Computed values

Task: estimate the DD-r2SCANH with spin-orbit coupling result for Sr4H4I3Br in Pmm2.
Answer: theoretical band gap 5.14 eV

Task: estimate the HSE06 hybrid DFT result for Rb2AuGaF6 in I4/mmm.
Answer: volume 18.0 Å³/atom

Q: What does HSE06 hybrid DFT give for NaAcS2 in R-3m?
A: The theoretical band gap is 3.60 eV.

Q: What does r2SCAN meta-GGA give for Na23Ba6B30 in P4mm?
A: The volume is 22.3 Å³/atom.

Task: estimate the r2SCAN meta-GGA result for LaNi5H6 in P3m1.
Answer: density 7.04 g/cm³, energy above competing phases 110 meV/atom, cohesive energy 3.67 eV/atom and states at Fermi level 0.37 per eV per atom
Experimentally, LaNi5H6 (phase not stated) has a density of 6.43 g/cm³.

Task: estimate the HSE06 hybrid DFT result for Sb2TeSe2 in P-3m1.
Answer: theoretical band gap 0.80 eV

Task: estimate the r2SCAN meta-GGA result for Ba5Zn2Al3Pb in P-6m2.
Answer: magnetic moment 0.00 μB/atom

Task: estimate the r2SCAN meta-GGA result for SrRh2B2 in Fddd.
Answer: density 6.94 g/cm³, energy above competing phases -38 meV/atom, cohesive energy 5.66 eV/atom and states at Fermi level 0.18 per eV per atom

Task: estimate the r2SCAN meta-GGA result for Pa3As4 in I-43d.
Answer: largest atomic moment 0.73 μB, magnetisation 0.21 T and size of the spin polarisation at Fermi level 87 %

Q: What does r2SCAN meta-GGA give for Heusler Cu2HfAl in Fm-3m?
A: The formation energy is -0.36 eV/atom.

Q: What does r2SCAN+D4 give for Mo2BTeSe4 in P3m1?
A: The formation energy is -0.51 eV/atom.

Task: estimate the r2SCAN meta-GGA result for BaAg2CuSe3 in P21/m.
Answer: volume 23.3 Å³/atom

Task: estimate the r2SCAN+rVV10 result for Cs3Pb2I3Cl4 in I4/mmm.
Answer: magnetic moment 0.00 μB/atom

Task: estimate the r2SCAN meta-GGA result for Bi2S2IBr in Pmc21.
Answer: density-of-states mass of the electrons 1.28 mₑ, electron mass in the lightest direction in r2SCAN 0.27 mₑ, electron mass in the heaviest direction 1.33 mₑ, electrons' distance to the next band at their edge 0.18 eV, density-of-states mass of the holes 3.43 mₑ and hole mass in the lightest direction 1.13 mₑ

Q: What does Boltzmann equation in PET-OMat, on a structure that the potential relaxed and DFT didn't give for NaTm2PS2 in P-3m1 (temperature: 300)?
A: The share of the lattice thermal conductivity that is tunnelling between modes at 300 K by the Boltzmann equation in a learned potential is 2 %, the share of the heat-carrying phonons' scattering that is by four-phonon collisions at 300 K by the Boltzmann equation in a learned potential is 11 % and the free path beyond which half of the heat is carried at 300 K by the Boltzmann equation in a learned potential is 22.8 nm.

Q: What does r2SCAN meta-GGA give for Ca3Y5Al4 in P4/mmm?
A: The volume is 28.7 Å³/atom.